Task: estimate the r²SCAN+rVV10 result for TlNbOCl4 in C2.
Answer: calculated direct gap E_g^dir 2.30 eV and calculated band gap with SOC 1.97 eV

Task: estimate the HSE06 result for C7H6ClNO4S in P-1.
Answer: calculated direct gap E_g^dir 3.86 eV and calculated band gap with SOC 3.79 eV